Calculated properties

With r2SCAN, we obtain for an O atom (bonded to 1 In, 2 Ga and 1 Zn; 3.50 Å from the defect) at interstitial H (charge -1; as a hydroxyl; nearest metals Ga at 2.3 Å, Zn at 2.5 Å, Zn at 2.6 Å, In at 3.0 Å and Zn at 3.1 Å) in amorphous InGaZnO4 (cooled at 3 K/ps) (remark: not checked against measurements; a learned potential made the glass; it may ionize in a larger cell; metals trap two of the electrons, and in HSE06 such forms are almost never as stable as charge +1; without the cell's charged background, about 0.2 eV higher per unit of positive charge; with the core hole its sign may differ) an initial-state O 1s binding-energy shift (relative to its element's mean in the defect-free film) of 0.17 eV and an initial-state O 1s binding-energy shift (relative to the same atom without the defect) of -0.17 eV.

Calculations on an O atom (bonded to 2 In and 1 Ga; 2.05 Å from the defect) at interstitial H (charge -1; as a hydroxyl; nearest metals In at 2.7 Å, In at 2.8 Å, In at 2.9 Å, In at 3.0 Å and Zn at 3.1 Å) in amorphous InGaZnO_x (In/Ga/Zn molar ratio 3/1/1) with r2SCAN (remark: not checked against measurements; a learned potential made the glass; metals trap two of the electrons, and in HSE06 such forms are almost never as stable as charge +1; includes a lasting rearrangement of the glass; without the cell's charged background, about 0.2 eV higher per unit of positive charge; with the core hole its sign may differ) yield an initial-state O 1s binding-energy shift (relative to its element's mean in the defect-free film) of 0.24 eV and an initial-state O 1s binding-energy shift (relative to the same atom without the defect) of 0.28 eV.

With r2SCAN, we obtain for an O atom (of a hydroxyl; neighbours Zn at 2.00 Å (which has 5 O), Zn at 2.00 Å (4 O), Zn at 2.02 Å (4 O); H at 1.022 Å; 1.02 Å from the defect) at interstitial H (charge +1; as a hydroxyl; nearest metals Zn at 2.4 Å, Zn at 2.4 Å, Zn at 2.4 Å, Zn at 2.5 Å and Zn at 2.5 Å) in amorphous oxide of In and Zn in the atomic ratio 1:5 (remark: not checked against measurements; a learned potential made the glass; without the cell's charged background, about 0.2 eV higher per unit of positive charge; with the core hole its sign may differ) an initial-state O 1s binding-energy shift (relative to its element's mean in the defect-free film) of 0.71 eV and an initial-state O 1s binding-energy shift (relative to the same atom without the defect) of 0.86 eV.

With r2SCAN, we obtain for an O atom (bonded to 1 In, 1 Ga and 2 Zn; 3.40 Å from the defect) at an O vacancy (charge +2; the missing O was bonded to 3 In and 1 Ga; nearest metals In at 2.3 Å, In at 2.3 Å, Ga at 2.5 Å, In at 2.6 Å and In at 3.4 Å) in amorphous InGaZnO_x (In/Ga/Zn molar ratio 5/1/3) (remark: not checked against measurements; a learned potential made the glass; without the cell's charged background, about 0.2 eV higher per unit of positive charge; with the core hole its sign may differ) an initial-state O 1s binding-energy shift (relative to its element's mean in the defect-free film) of 0.31 eV and an initial-state O 1s binding-energy shift (relative to the same atom without the defect) of -0.08 eV.

With r2SCAN, we obtain for an O atom (bonded to 2 In and 2 Zn; 2.94 Å from the defect) at an O vacancy holding one H (charge -1; as H on metal; the missing O was bonded to 3 In and 1 Ga; nearest metals Ga at 1.6 Å, In at 2.2 Å, In at 2.4 Å, In at 2.5 Å and Ga at 3.4 Å) in amorphous InGaZnO_x (In/Ga/Zn molar ratio 2/1/2) (remark: not checked against measurements; a learned potential made the glass; the structure isn't a minimum in HSE06; it may ionize in a larger cell; metals trap two of the electrons, and in HSE06 such forms are almost never as stable as charge +1; without the cell's charged background, about 0.2 eV higher per unit of positive charge; with the core hole its sign may differ) an initial-state O 1s binding-energy shift (relative to its element's mean in the defect-free film) of 0.16 eV and an initial-state O 1s binding-energy shift (relative to the same atom without the defect) of 0.00 eV.

Calculations on an O atom (bonded to 3 Ga; 3.39 Å from the defect) at interstitial H (charge -1; as a hydroxyl; nearest metals Ga at 2.4 Å, Ga at 2.5 Å, Ga at 2.5 Å, Ga at 2.6 Å and Ga at 2.7 Å) in non-crystalline Ga₂O₃ with r2SCAN (remark: not checked against measurements; a learned potential made the glass; metals trap two of the electrons, and in HSE06 such forms are almost never as stable as charge +1; includes a lasting rearrangement of the glass; without the cell's charged background, about 0.2 eV higher per unit of positive charge; with the core hole its sign may differ) yield an initial-state O 1s binding-energy shift (relative to its element's mean in the defect-free film) of 0.01 eV and an initial-state O 1s binding-energy shift (relative to the same atom without the defect) of 0.01 eV.

With r2SCAN, we obtain for an O atom (bonded to 2 Ga and 1 Zn; 2.93 Å from the defect) at an O vacancy holding one H (charge +1; as H on metal; the missing O was bonded to 1 Ga and 3 Zn; nearest metals Ga at 1.7 Å, Zn at 2.1 Å, Zn at 2.4 Å, Zn at 2.8 Å and Zn at 3.3 Å) in amorphous In-Ga-Zn oxide (In:Ga:Zn = 1:3:6) (remark: not checked against measurements; a learned potential made the glass; without the cell's charged background, about 0.2 eV higher per unit of positive charge; with the core hole its sign may differ) an initial-state O 1s binding-energy shift (relative to its element's mean in the defect-free film) of 0.35 eV and an initial-state O 1s binding-energy shift (relative to the same atom without the defect) of 0.06 eV.

Calculations on an O atom (bonded to 1 Ga and 2 Zn; 3.39 Å from the defect) at interstitial H (charge -1; as H on metal; nearest metals Ga at 1.6 Å, Zn at 2.0 Å, Zn at 2.8 Å, Zn at 2.9 Å and Zn at 3.1 Å) in amorphous oxide of Ga and Zn in the atomic ratio 1:5 with r2SCAN (remark: not checked against measurements; a learned potential made the glass; usually not the lowest form at this charge; includes a lasting rearrangement of the glass; without the cell's charged background, about 0.2 eV higher per unit of positive charge; with the core hole its sign may differ) yield an initial-state O 1s binding-energy shift (relative to its element's mean in the defect-free film) of -0.33 eV and an initial-state O 1s binding-energy shift (relative to the same atom without the defect) of -0.06 eV.